Calculated properties

- bare Mo(110) surface, ordered monolayer of the thiol C12H26S (R-SH → RS* + ½ H2, R = dodecyl), grafting density 3.58 molecules/nm², 1 per simulation cell: BEEF-vdW on rev-vdW-DF2 geometries (remark: not checked against measurements) energy change per molecule on reaction of the gas with the uncoated surface (negative if energy is released) -3.05 eV, bare-substrate work function 4.79 eV
- OH-terminated amorphous SiO2 (4.1 OH nm⁻²), C atom (in CH2O; bonded to 2 H and O, and to O of the surface) of reacted HCHO (inserted into a surface Si-O bond), areal coverage of 0.69 per square nanometer: r2SCAN ΔSCF on r2SCAN+rVV10 geometries (remark: not checked against measurements; one small patch, and a learned potential made the glass; the surface is metastable, as it has a lower form; other products may be lower) C 1s photoelectron binding-energy shift ΔEb, taking C bonded to 2 H and O in gaseous HCHO as zero -0.25 eV, initial-state part of the C 1s shift (relative to C bonded to 2 H and O in gaseous HCHO) 1.41 eV, final-state (screening) part of the C 1s shift (relative to C bonded to 2 H and O in gaseous HCHO) -1.66 eV
- Cr at the (10-12)[1-210] symmetric tilt grain boundary of hcp Ru, segregation site: most compressed Ru, boundary area per solute atom = 0.69 nm²: r2SCAN (remark: this method missed its lab check) energy change on moving the solute from a substitutional site in bulk Ru to the segregation site -0.41 eV
- amorphous InGaZnO4 (cooled at 3 K/ps), O atom (neighbours Ga at 1.83 Å (which has 4 O), In at 2.05 Å (5 O), In at 2.23 Å (6 O)), defect-free, quenched sample 5: HSE06 ΔSCF on r2SCAN geometries (remark: not checked against measurements; a learned potential made the glass) O 1s chemical shift in binding energy, referenced to the average of all O sites in the defect-free film -0.33 eV
- reaction Ir(acac)(CO)2(g) + 19/4 O2(g) → Ir(s) + 3 CO2(g) + 4 CO(g) + 7/2 H2O(g), acac: acetylacetonate: rev-vdW-DF2 (remark: this method missed its lab check, putting depositions too far uphill) ΔE_elec of reaction -15.82 eV, reaction free energy at 200 °C with each gas at 1 bar -19.28 eV, reaction free energy at 300 °C with each gas at 1 bar -19.96 eV, reaction free energy at 400 °C with each gas at 1 bar -20.63 eV
- CoSi2 in Fm-3m, Ga on Si's site: RPBE + defect scattering theory (remark: not checked against measurements) residual resistivity per atomic percent in the dilute limit 1.42 μΩ cm per at.%
- alpha-Al2O3 in R-3c, interstitial N, charge -3, no free-carrier scattering, averaged over directions: HSE06 (partly with r2SCAN force constants) + T-matrix and Boltzmann transport (remark: the same calculation in r2SCAN missed its lab check on dopants that give free carriers; the defect's scattering is probably a little low) κL at 300 K with 1 × 10¹⁷ defects/cm³ 37.3 W/mK, phononic thermal conductivity at 300 K with 1 × 10¹⁸ defects per cubic centimeter 37.1 W/mK, lattice thermal conductivity (LTC) with 1 × 10^19 defects/cm^3 at T = 300 K 35.5 W/mK, κ_latt(300 K) at a defect concentration of 1×10²⁰ cm⁻³ 26.9 W/mK, lattice thermal conductivity at 300 K for a defect concentration of 1 × 10²¹ cm⁻³ 14.3 W/mK
- single gas-phase pair of neutral Ne and W atoms, minimum-energy electronic state among those found: scalar-relativistic r2SCAN highest occupied orbital eigenvalue εH at 0.6 Å -3.55 eV, highest occupied orbital eigenvalue εH at 0.7 Å -4.16 eV, highest occupied orbital eigenvalue εH at 0.8 Å -4.49 eV, highest occupied orbital eigenvalue εH at 0.9 Å -4.50 eV, highest occupied orbital eigenvalue εH at 1 Å -3.79 eV, highest occupied orbital eigenvalue εH at 1.1 Å -3.39 eV
- Rh_4 supported on β-Si3N4 (10-10) with 4.5 NH2 per nm² and 4.5 NH per nm², lowest-energy isomer identified, without surface reaction: PBEsol (remark: the same calculation in r2SCAN+rVV10 missed its lab check; an atom lies within the surface; may include a change of the surface itself) island binding energy per atom with respect to well-separated adatoms (> 0 if bound) 1.24 eV, detachment energy of one atom to an isolated adatom 2.65 eV
- gas-phase reaction WCl(OiPr)5 → WCl(OiPr)4 + OiPr: a collision-limit estimate on r2SCAN-D4//PBE0-D3(BJ) (remark: not checked against measurements) upper-limit estimate of log10(k∞ / s⁻¹) at T = 200 °C -15.6, upper-limit estimate of log10(k∞ / s⁻¹) at T = 300 °C -9.2, upper-limit estimate of log10(k∞ / s⁻¹) at T = 400 °C -4.6
- amorphous HfO2 surface with an OH density of 6.7 nm⁻², reaction O-H* + Ru(tmm)(CO)3 → O-Ru(CO)3(tmm·H)* (Ru(tmm)(CO)3 = tricarbonyl(trimethylenemethane)ruthenium) at a full inhibitor layer of trimethoxy(propyl)silane (bound by Si(nPr)(OMe)3 + H* → SiC5H13O2* + CH4O; 2.5 per nm²), surface cell area 1.19 nm², p = 10 Pa: transition-state theory on HSE06-D3(BJ)//r2SCAN+rVV10 (remark: not checked against measurements; from a constrained structure, not a true saddle; one patch of a glass that a learned potential made; the final products' energy is unknown; with estimated vibrations) base-10 logarithm of the per-site net rate in s⁻¹ at 150 °C, assuming no competing reactions -44.9, base-10 logarithm of the per-site net rate in s⁻¹ at 250 °C, assuming no competing reactions -36.6, base-10 logarithm of the per-site net rate in s⁻¹ at 350 °C, assuming no competing reactions -31.0
- Si, niobium at a substitutional site (Nb_Si), charge-state-specific ground-state geometry: HSE06 (+1/0) defect level above the top of the valence band 0.41 eV, pressure coefficient of ε(+1/0) − EV 63 meV/GPa, pressure coefficient of EC − ε(+1/0) -81 meV/GPa; vs observed: Si (Fd-3m): defect level below the conduction band 0.62 eV (for Nb, donor, Nb implanted, junction space-charge techniques)
- a-Al2O3 on a-SiO2, model's 29 Al atoms bonded to four O in the amorphous Al2O3 in a stack: PBEsol on HSE06 geometries (remark: atoms' shifts narrowly missed their lab check; one small model of the interface; the frozen core made Al's shifts 12% off in test molecules) average initial-state binding-energy shift ΔEB of the Al 2p level from its mean in the interior of the amorphous Al2O3 -0.03 eV, min ΔEB(Al 2p, initial state) relative to the amorphous Al2O3 interior mean -0.79 eV, maximum initial-state Al 2p core-level shift relative to the mean line inside the amorphous Al2O3 0.51 eV
- reactant complex of the gas-phase ligand exchange Pt(acac)2 + AlCl3 → Pt(acac)Cl + Al(acac)Cl2, singlet; acac: acetylacetonate: ωB97X-D3(BJ) Al–O distance (bond formed in the reaction) 1.88 Å, Mayer bond order of the new Al–O bond made by the reaction 0.60